Simulation summary

rhombohedral HfLaNaO₆Sn (space group R3, rhombohedral) was studied in SCAN+rVV10, where its calculated bandgap energy equals 4.98 eV.